First-principles data

Compound; Space group; Case; Theory; Remark; Result
La4MoSbSe2; P2/m; -; DFT (PBEsol); -; frequency of the lowest Γ-point optical mode (negative values denote imaginary frequencies) -93.50 cm-1
Ge3S2Te4; P3m1; -0.5% biaxial strain in the (0001) plane; r2SCAN+rVV10; -; "length of lattice vector a 3.649 Å; c lattice constant 19.68 Å; mass density 5.798 g/cm3; average nearest-neighbour interatomic distance 2.653 Å; shortest bond length from Ge to its first coordination sphere 2.482 Å; longest Ge–X distance (X = first-shell neighbor) 2.784 Å"
HfIr6Ge6; P6/mmm; -; MS0; -; DOS within ~0.4 eV of EF 0.266 states/eV per atom
Sn3Si3C4Ge2; Cm; +0.8% biaxial strain in the (001) plane; DFT (LDA); -; computed band gap Eg 0.0 eV
CdSnCl6; R-3; -; MS0; doubtful; hole conductivity effective mass (directional harmonic mean) 2.066 m_e
Sc2MgGeO5; P3m1; -; rev-vdW-DF2; -; "hole conductivity effective mass (directional harmonic mean) 3.194 m_e; optical transition energy (median) 6.303 eV"
In2BiSbO8; Immm; -; DFT (PBEsol); -; cell volume per atom 13 Å3/atom
Li4HF3; Pm-3m; -1.5% uniaxial strain along [111]; PET-MAD-S 1.6+D3(BJ) (machine-learned potential); -; cell volume per atom 8 Å3/atom